Computed values

Lu2Ni2O7 (Fd-3m) was studied in AM05 (remark: doubtful: it includes the strain energy of another functional's geometry), where its energy of formation equals -2.1 eV/atom.